tetragonal BaLi₂SiS₄ (I4̄2m) by r²SCAN -> rms displacement at 298 K (S, c) 0.113 Å, rms displacement at 298 K (S, perpendicular to c) 0.103 Å